RPBE + transition-state theory with r2SCAN vibrations predicts that VSi2 in P6_222 (V-rich by 0.2 at.%) (remark: the same calculation in r2SCAN missed its lab check on diffusion in compounds; leaves out a mechanism that could be faster; a lower path may exist) has an E_a of V net-transport diffusivity (not tracer) at 300 °C, ⊥ c of 5.31 eV, a log10[D_V (cm² s⁻¹)] for net mass transport, not tracer diffusion, at 100 °C, ⊥ c of -72.2, a log10[D_V (cm² s⁻¹)] for net mass transport, not tracer diffusion, at 300 °C, ⊥ c of -47.2 and a log10[D_V (cm² s⁻¹)] for net mass transport, not tracer diffusion, at 400 °C, ⊥ c of -40.2.